With optB88-vdW//rev-vdW-DF2, we obtain for the HCO adsorbate on Mo(110) precovered with acetylacetonate (acac) at an areal density of 2.3 nm⁻² (1.75 nm² cell, acac: acetylacetonate) (remark: the same calculation in rev-vdW-DF2 missed its lab check on clean surfaces; the layer rearranges into a higher form than its reference, and a lower one may exist; the layer has a lower arrangement that the search missed; the clean surface's cell may differ in width) a change in adsorption energy relative to the clean surface (positive = weaker binding) of 0.33 eV.